Crystal  Functional  Excess volume of the spin-polarised over the non-spin-polarised state [%]  Magnetic deformation proxy [%]
C15 YCo2  r2SCAN  5.43  1.04